Within OFR2, Hf2TiWNi2Si6 in Cm (remark: doubtful: it includes the strain energy of another functional's geometry) is found to have a HfTiNiSi3–HfWNiSi3 mixing energy (Amm2 endmembers as reference) of -8.818 meV atom⁻¹.